compound, space group, system, functional, remark, magnetic moment [μB per atom]
VH2, No. 225, at the lattice parameters of NbH2, revPBE, -, 0.0
AlAg2Ni, No. 216, at the lattice parameters of NiCu2Al, DFT-r2SCAN, -, 0.0
Ni3Nb, No. 139, at the lattice parameters of NbGa3, DFT (LDA), -, 0.0
Al4NiCo3, No. 229, -, DFT-PBE, -, 0.0
Co2RhMo, No. 123, -, DFT-PBEsol, -, 0.1
Al2CuCo, No. 225, at the lattice parameters of RhCuAl2, DFT-PBEsol, -, 0.0
Heusler SnNi2Li, -, at the lattice parameters of MgNi2Sn, DFT (LDA), -, 0.0
VTiCN, No. 156, -, WC, -, 0.2
RuCuAg2, No. 156, at the lattice parameters of Ag2CuAl, DFT-PBEsol, doubtful, 0.1
AlNi, No. 123, at the lattice parameters of NiCu, AM05, -, 0.0
SnNi2Lu, No. 225, at the lattice parameters of LuPd2Sn, DFT-PBEsol, -, 0.0
ZrRuN, P4/nmm, -, DFT-r2SCAN, -, 0.2
AgCu2Ni, No. 123, at the lattice parameters of NiCu2Zn, DFT (LDA), -, 0.0
Al3Mo, No. 221, -, DFT-PBE, -, 0.2
AlAgTi2, No. 139, at the lattice parameters of Ti2CuAl, DFT-PBE, -, 0.0
VSe, No. 194, -, HSE03, not the ground state, 1.5
BiNiSc, No. 216, at the lattice parameters of YNiBi, MS2, -, 0.0
Cu2RhPt, No. 119, -, DFT-PBEsol, -, 0.1
Ag2CuRh, No. 123, -, WC, -, 0.1
Ni3Ta, No. 139, at the lattice parameters of TaGa3, DFT-PBEsol, -, 0.0
Cu2TaTi, No. 123, at the lattice parameters of TiTaRu2, DFT-PBEsol, -, 0.1
NiHfGe, No. 216, at the lattice parameters of HfNiSn, DFT-r2SCAN, -, 0.0
VFeBi, F-43m, on the lattice of VFeSb, DFT (LDA), -, 0.0
Rh3Ag, No. 221, -, DFT (LDA), doubtful, 0.0
L12 Ni3Ge, Pm-3m, on the lattice of Ni3Si, WC, -, 0.0
Rh2AgNi, No. 139, at the lattice parameters of NiAgCu2, DFT-PBE, -, 0.1
NiTiGe, No. 216, at the lattice parameters of TiNiSb, MS2, -, 0.0
TiZrVN3, No. 107, at the lattice parameters of HfZrTiN3, RPBE, -, 0.3
Ir2AgNi, No. 123, at the lattice parameters of NiAgCu2, DFT-r2SCAN, -, 0.0
TiCu, P4/mmm, on the lattice of TiAl, DFT-PBEsol, doubtful, 0.2